First-principles data

HSEsol predicts that monoclinic LiSr8In14SbSe16S16 (space group Pm, monoclinic) has a net magnetic moment of 0.00 μB/atom.